First-principles data

crystal & space group & system & method & remark & result \\
\hline
bare β-Si3N4(10-10) & - & surface N atom (bonded to H and 2 Si; donating an H bond to N; level with the adsorbate-free surface's top heavy atom) beside reacted acetylacetone (enol) (split into C5H7O2 (on Si) and H (on N)), coverage 0.76 per nm² & r²SCAN on r²SCAN+rVV10 geometries & other products may be lower & ground-state q$_{Bader}$(N) -2.01 e; Bader charge of N with the core hole (hole charge included) -1.57 e \\
rhombohedral LAO & - & O vacancy complexed with substitutional N on the O site, charge -1, atom: N with 2 Al at 1.89 to 1.91 Å and 4 La at 2.51 to 2.71 Å, part of the defect & r2SCAN meta-GGA & - & N Bader charge q (ground state) -2.05 e \\
A-lanthana & - & substitutional Zr on the La site complexed with substitutional N on the O site, charge -2, on the O site with 6 La at 2.73 Å, atom: N with 1 Zr at 2.09 Å and 5 La at 2.69 to 3.25 Å, part of the defect & r2SCAN meta-GGA & - & N Bader charge q (ground state) -1.80 e \\
gallium nitride (GaN) & - & substitutional Ge on the Ga site complexed with substitutional Cd on the Ga site, q = 0 & r2SCAN meta-GGA & - & N Bader charge (one atom, 1.2 Å from the defect center) -1.59 e; average Bader charge of 2 N atoms 2.5 Å from the defect center -1.61 e; average Bader charge of 2 N atoms 2.7 Å from the defect center -1.59 e; Ga Bader charge (one atom, 2.8 Å from the defect center) 1.62 e; N Bader charge (one atom, 3.4 Å from the defect center) -1.61 e; N Bader charge (one atom, 3.6 Å from the defect center) -1.58 e \\
bare TiN(100) surface & - & N atom (bonded to 2 C and Si, and to Ti of the surface) of intact adsorbed SiH3(NMe2), coverage = 0.86/nm2 & r²SCAN on r²SCAN+rVV10 geometries & - & ground-state q$_{Bader}$(N) -1.50 e \\
bare, distorted (100) surface of cubic TaN & - & surface N atom (bonded to 4 Ta, and to Hf of the adsorbate; 0.2 Å above the adsorbate-free surface's top heavy atom) beside intact adsorbed Hf(NMe2)4, coverage = 0.65/nm2 & r²SCAN on r²SCAN+rVV10 geometries & the thin slab distorts; the surface is metastable, as it has a lower form & ground-state q$_{Bader}$(N) -1.66 e; Bader charge of N with the core hole (hole charge included) -1.40 e \\
BN & F-43m & C on B's site next to C on B's site, charge 0, atom: N with 2 C at 1.47 Å and 2 B at 1.59 Å, 1.5 Å from the defect & r2SCAN meta-GGA & - & N Bader charge q (ground state) -1.46 e; shift in the QTAIM atomic charge of N from its value in the defect-free crystal 0.73 e \\
aluminum nitride (AlN) & - & H in an interstitial position complexed with substitutional Hf on the Al site, charge 0, atom: N with 4 Al at 1.91 to 1.94 Å, 3.0 Å from the defect & r2SCAN meta-GGA & - & N Bader charge q (ground state) -2.39 e; shift in the QTAIM atomic charge of N from its value in the defect-free crystal 0.01 e \\